Calculated properties

4H-silicon carbide in P63mc, V_Si-S_C, 4H polytype, charge 0, spin 1, on the hexagonal site of C and the hexagonal site of Si, about Cs symmetry, nucleus: S with 3 Si at 2.16 to 2.17 Å, part of the defect, 3.04 Å from the atom with the most spin by DFT-HSE06 (remark: the isotropic part lacks core polarization) => smallest-magnitude principal value of the ³³S hyperfine tensor -7.48 MHz, intermediate-magnitude principal value of the ³³S hyperfine tensor -8.11 MHz, largest-magnitude principal component of A(³³S) -8.22 MHz